Calculated properties

DFT (r2SCAN) predicts that LiSrNb2O6F [I-4m2] has a nearest-neighbour bond length d(Nb–O) of 1.77 angstrom, a nearest-neighbour bond length d(Li–O) of 2.11 angstrom, a nearest-neighbour bond length d(Nb–F) of 2.42 angstrom and a nearest-neighbour bond length d(Sr–O) of 2.69 angstrom.